DFT results

1. GaRu₅Zr₄ (space group P4/mmm): DFT (r2SCAN) density of states within about 0.4 eV of the Fermi energy 0.270 states/eV per atom
2. Y6Se2S3 (space group C2/m): HSE03 density of states within about 0.4 eV of the Fermi energy 0.526 states/eV per atom